{"formula": "orthorhombic Ba₄CoCuSi₆", "sg": "Fmm2, orthorhombic", "xc": "SevenNet-0 (machine-learned potential)", "lowest zone-centre optic mode frequency (negative when imaginary) [cm-1]": 31.29}